{"formula": "methylated a-SiO2 (SiOCH model) with 2.8 Si-CH3 and 1.4 OH per nm²", "case": "reaction O-H* + Ru(tmm)(CO)3 → O-Ru(CO)3(tmm·H)* (Ru(tmm)(CO)3 = tricarbonyl(trimethylenemethane)ruthenium) at a full inhibitor layer of (dimethylamino)dimethyl(octyl)silane (bound by SiMe2(nOct)(NMe2) + H* → SiC10H23* + C2H7N; 0.7 per nm²), supercell area 1.45 nm², p_gas = 10 Pa", "xc": "transition-state theory on HSE06-D3(BJ)//r²SCAN+rVV10", "remark": "not checked against measurements; one patch of a glass that a learned potential made; the product can fall back, so it assumes a further step that takes 1 s; the slab may have a lower form; with estimated vibrations", "log10 of the net turnover frequency in s⁻¹ at 150 °C, neglecting competing reactions": -31.9, "log10 of the net turnover frequency in s⁻¹ at 250 °C, neglecting competing reactions": -28.4, "log10 of the net turnover frequency in s⁻¹ at 350 °C, neglecting competing reactions": -26.1}
{"formula": "bare TiN(100)", "case": "reaction Si(nBu)(OH)3 → C4H11O3Si* + H* (by O-H scission, with the H going to the surface's N; Si(nBu)(OH)3 = butyltrihydroxysilane), 1.16 nm² cell, gas at 10 Pa", "xc": "transition-state theory on optB88-vdW//r²SCAN+rVV10", "remark": "r2SCAN+rVV10 missed its lab check on sticking probabilities; the product can fall back, so it assumes a further step that takes 1 s", "log10 of the net turnover frequency in s⁻¹ at 150 °C, neglecting competing reactions": 2.4, "log10 of the net turnover frequency in s⁻¹ at 250 °C, neglecting competing reactions": 2.1, "log10 of the net turnover frequency in s⁻¹ at 350 °C, neglecting competing reactions": -0.4, "log10 of the net turnover frequency in s⁻¹ at 450 °C, neglecting competing reactions": -2.5}
{"formula": "bare Cu(111) surface", "case": "reaction Hf(OtBu)4 → Hf(OtBu)3* + OtBu* (Hf(OtBu)4 = tetrakis(tert-butoxo)hafnium) at a full inhibitor layer of 3-hexyne (bound by hexyne → C6H9* + ½ H2; 2.7 per nm²), supercell area 1.48 nm², p_gas = 10 Pa", "xc": "transition-state theory on optB88-vdW//r²SCAN+rVV10", "remark": "not checked against measurements; a higher saddle may lie on the way; an unconfirmed saddle; the product can fall back, so it assumes a further step that takes 1 s; with estimated vibrations", "log10 of the net turnover frequency in s⁻¹ at 150 °C, neglecting competing reactions": -45.6, "log10 of the net turnover frequency in s⁻¹ at 250 °C, neglecting competing reactions": -39.9, "log10 of the net turnover frequency in s⁻¹ at 350 °C, neglecting competing reactions": -36.0}
{"formula": "bare Ru(0001)", "case": "reaction [C5H5N]* + Ru(PhEt)(Et-chd) → [C5H5N]Ru(PhEt)* + Et-chd (Ru(PhEt)(Et-chd) = (1-ethyl-1,4-cyclohexadiene)(ethylbenzene)ruthenium) at a full inhibitor layer of pyridine (bound by pyridine → pyridine*; 2.5 per nm²), 1.57 nm² cell, gas at 10 Pa", "xc": "transition-state theory on rev-vdW-DF2//r²SCAN+rVV10", "remark": "not checked against measurements; a spectator ligand has slipped on or left its metal; from a constrained structure, not a true saddle; with estimated vibrations", "log10 of the net turnover frequency in s⁻¹ at 150 °C, neglecting competing reactions": -14.9, "log10 of the net turnover frequency in s⁻¹ at 250 °C, neglecting competing reactions": -12.1, "log10 of the net turnover frequency in s⁻¹ at 350 °C, neglecting competing reactions": -10.2}